crystal; case; theory; remark; result
amorphous SiO₂ with 4.1 OH per 100 Å² of surface; "reaction O-H* + Cu(hfac)2 → O-Cu(hfac)* + Hhfac (Cu(hfac)2 = bis(hexafluoroacetylacetonato)copper) at a full inhibitor layer of (dimethylamino)trimethylsilane (bound by SiMe3(NMe2) + H* → SiC3H9* + C2H7N; 2.8 per nm²), less one molecule per cell,, simulation cell cross-section 1.45 nm²"; rev-vdW-DF2//r2SCAN+rVV10; "not checked against measurements; an unconfirmed saddle; one patch of a glass that a learned potential made; the slab has a lower form"; "transition-state energy (relative to the separated reactants) 0.55 eV; activation barrier (from the adsorbed state) 1.38 eV; shift of the transition-state energy by the inhibitor (inhibited less uninhibited surface, each at its best site) 0.72 eV"
OH-covered m-HfO₂(1̄11) (terminal hydroxyls: 2.3 nm⁻², bridging hydroxyls: 2.3 nm⁻²); "reaction [C4H9S]* + MoO2Cl2 → Cl* + [C4H9S]MoO2Cl at a full inhibitor layer of butanethiol (bound by BuSH + OH* → C4H9S* + H2O; 3.8 per nm²), in-plane cell area 1.31 nm², pressure of the gas 10 Pa"; transition-state theory on r2SCAN+rVV10; "not checked against measurements; in the adsorbed product the ligand only bridges to the surface; with estimated vibrations"; "Arrhenius activation energy of desorption of the gaseous product (400 °C) 1.50 eV; log10 of the prefactor of desorption of the gaseous product in s⁻¹ (400 °C) 18.7; log10 of the rate constant of desorption of the gaseous product in s⁻¹ (400 °C) 7.4"
clean tungsten-terminated WC(0001); "reaction HfCp(NMe2)3 → C11H22HfN3* + H* (by C-H scission; HfCp(NMe2)3 = (cyclopentadienyl)tris(dimethylamido)hafnium), in-plane cell area 0.88 nm², pressure of the gas 10 Pa"; transition-state theory on r2SCAN+rVV10; "this method missed its lab check on sticking probabilities; crowded by its periodic images"; "log10 of the net rate per site in s⁻¹, ignoring competing reactions (150 °C) 4.1; log10 of the net rate per site in s⁻¹, ignoring competing reactions (250 °C) 4.1; log10 of the net rate per site in s⁻¹, ignoring competing reactions (350 °C) 4.0; log10 of the net rate per site in s⁻¹, ignoring competing reactions (450 °C) 4.0"
amorphous WO3 with 4.1 OH per nm² (a model of tungsten's native oxide); "reaction C5H13O3Si* + H2 → C5H14O3Si + H* at a full inhibitor layer of trimethoxy(propyl)silane (bound by Si(nPr)(OMe)3 + H* → SiC5H13O2* + CH4O; 2.0 per nm²), 1.46 nm² cell"; r2SCAN+rVV10; "this method missed its lab check on layers' densities and losses; one patch of a glass that a learned potential made; the adsorbed and transition states count from slightly different forms of the surface; the reference surface relaxed to a lower form"; activation barrier (from the adsorbed state) 2.09 eV
TiN(100) (clean surface); "reaction [C2H5S]* + MoCl5 → Cl* + [C2H5S]MoCl4* at a full inhibitor layer of diethyl disulfide (bound by Et2S2 → 2 C2H5S*; 2.8 per nm²), in-plane cell area 1.78 nm², pressure of the gas 10 Pa"; transition-state theory on r2SCAN+rVV10; "not checked against measurements; from a constrained structure, not a true saddle; its electronic state is in doubt; the adsorbed precursor is ionized, so this holds only at about one per cell; the product can fall back, so it assumes a further step that takes 1 s; the top may be a constrained point on the way into the layer; with estimated vibrations"; "log10 of the net rate per site in s⁻¹, ignoring competing reactions (250 °C) -2.0; log10 of the net rate per site in s⁻¹, ignoring competing reactions (400 °C) -4.0; log10 of the net rate per site in s⁻¹, ignoring competing reactions (550 °C) -5.9"
wurtzite CoO(0001) with 5.7 bridging OH per nm² (a model of cobalt's native oxide); "reaction C4H9O3P* + H* → C4H10 + O3P* at a full inhibitor layer of butylphosphonic acid (bound by BuPO3H2 → PC4H10O3* + H*; 2.8 per nm²), 1.40 nm² cell"; r2SCAN+rVV10; other bonds change too; "H-C distance at the transition state (a bond that the reaction forms) 1.19 Å; P-C distance at the transition state (a bond that the reaction breaks) 2.19 Å; O-H distance at the transition state (a bond that the reaction breaks) 1.66 Å; lower bound on the transition state's imaginary frequency 314 cm-1; zero-point correction to the activation barrier -0.13 eV"
clean W(110); "MoCl5 adsorbed on a full inhibitor layer of butanal (bound by butanal → C4H7O* + ½ H2; 4.0 per nm²), less one molecule per cell,, simulation cell cross-section 1.48 nm²"; transition-state theory on optB88-vdW//r2SCAN+rVV10; "not checked against measurements; the inhibitors move aside, over an unknown barrier; with estimated vibrations"; "Arrhenius activation energy of molecular desorption (400 °C) 3.89 eV; log10 of the rate constant of molecular desorption in s⁻¹ (250 °C) -18.8; log10 of the rate constant of molecular desorption in s⁻¹ (400 °C) -10.4; log10 of the rate constant of molecular desorption in s⁻¹ (550 °C) -5.1"
hydroxylated m-ZrO₂(1̄11) with 4.5 × 10¹⁴ bridging OH/cm²; reaction O-H* + MoO2(acac)2 → O-MoO(OH)(acac)2* (MoO2(acac)2 = bis(acetylacetonato)dioxomolybdenum), simulation cell cross-section 1.33 nm²; HSE06-D3(BJ)//r2SCAN+rVV10; "r2SCAN+rVV10 missed its lab check on barriers; crowded by its periodic images; includes a rearrangement of the surface"; activation barrier (from the adsorbed state) 1.53 eV
bare Mo(110); "reaction [C5H13O2Si]* + Ru(tmm)(CO)3 → [C5H13O2Si]Ru(tmm)(CO)2* + CO (Ru(tmm)(CO)3 = tricarbonyl(trimethylenemethane)ruthenium) at a full inhibitor layer of trimethoxy(propyl)silane (bound by Si(nPr)(OMe)3 → SiC5H13O2* + CH2O* + ½ H2; 2.0 per nm²), 1.54 nm² cell, gas at 10 Pa"; transition-state theory on rev-vdW-DF2//r2SCAN+rVV10; "not checked against measurements; from a constrained structure, not a true saddle; with estimated vibrations"; log10 of the rate constant of the reaction from the adsorbed state in s⁻¹ (250 °C) -8.1
clean Cu(111); "reaction [C6H6N]* + NiCp2 → C5H5* + [C6H6N]Ni(C5H5) (NiCp2 = bis(cyclopentadienyl)nickel) at a full inhibitor layer of aniline (bound by aniline → C6H6N* + ½ H2; 5.4 per nm²), simulation cell cross-section 1.48 nm²"; rev-vdW-DF2//r2SCAN+rVV10; "not checked against measurements; a surface atom is drawn up, over an unknown barrier; from a constrained structure, not a true saddle"; "transition-state energy (relative to the separated reactants) 2.46 eV; activation barrier (from the adsorbed state) 2.83 eV"
clean Ta(110); Mo(CO)6 adsorbed, simulation cell cross-section 1.23 nm²; r2SCAN+rVV10; a bond of the adsorbed molecule is much longer than in the gas; molecular adsorption energy (negative if bound) -8.77 eV
amorphous MoO₃ with 4.1 OH/nm² (model of the native oxide on Mo); "reaction O-[C4H12NSi]* + Ru(EtCp)2 → O-Ru(EtCp)* + [C4H12NSi]EtCp (Ru(EtCp)2 = bis(ethylcyclopentadienyl)ruthenium) at a full inhibitor layer of bis(dimethylamino)dimethylsilane (bound by SiMe2(NMe2)2 + H* → SiC4H12N* + C2H7N; 2.0 per nm²), less one molecule per cell,, simulation cell cross-section 1.46 nm²"; HSE06-D3(BJ)//r2SCAN+rVV10; "not checked against measurements; its electronic state is in doubt; one patch of a glass that a learned potential made"; "reaction energy (from the separated reactants to the adsorbed products) 1.84 eV; reaction energy (from the separated reactants to the separated products) 3.06 eV"
clean Co(0001); (2,4-dimethylpentadienyl)(ethylcyclopentadienyl)ruthenium adsorbed, simulation cell cross-section 0.84 nm²; transition-state theory on optB88-vdW//r2SCAN+rVV10; "not checked against measurements; a lower, reacted state exists"; "Arrhenius activation energy of molecular desorption (250 °C) 1.11 eV; log10 of the rate constant of molecular desorption in s⁻¹ (150 °C) 4.3; log10 of the rate constant of molecular desorption in s⁻¹ (250 °C) 6.9; log10 of the rate constant of molecular desorption in s⁻¹ (350 °C) 8.6; log10 of the rate constant of molecular desorption in s⁻¹ (450 °C) 9.8"
a-Si₃N₄ with 4.3 NH₂/nm² and 4.3 NH/nm²; "reaction N-[C6H12BO2]* + HfCl4 → N-HfCl3* + [C6H12BO2]Cl at a full inhibitor layer of pinacolborane (bound by HBpin + H* → BC6H12O2* + H2; 1.7 per nm²), less one molecule per cell,, in-plane cell area 1.16 nm², pressure of the gas 10 Pa"; transition-state theory on rev-vdW-DF2//r2SCAN+rVV10; "not checked against measurements; its edge-sharing tetrahedra may be unusually reactive; one patch of a glass that a learned potential made; the slab has a lower form; with estimated vibrations"; log10 of the rate constant of the reaction from the adsorbed state in s⁻¹ (250 °C) -9.7
Cl-terminated Si(100)-(2×1), one Cl per surface dimer atom; tetrakis(ethylmethylamido)hafnium adsorbed, simulation cell cross-section 1.18 nm²; transition-state theory on optB88-vdW//r2SCAN+rVV10; "not checked against measurements; an electron probably moves on adsorption; crowded by its periodic images"; "Arrhenius activation energy of molecular desorption (250 °C) 0.93 eV; log10 of the rate constant of molecular desorption in s⁻¹ (150 °C) 8.1; log10 of the rate constant of molecular desorption in s⁻¹ (250 °C) 10.3; log10 of the rate constant of molecular desorption in s⁻¹ (350 °C) 11.7; log10 of the rate constant of molecular desorption in s⁻¹ (450 °C) 12.7"
bare Ru(0001); "tris(acetylacetonato)ruthenium adsorbed on a full inhibitor layer of acetic acid (bound by AcOH → C2H3O2* + ½ H2; 7.6 per nm²), 1.57 nm² cell"; r2SCAN+rVV10; not checked against measurements; molecular adsorption energy (negative if bound) -0.62 eV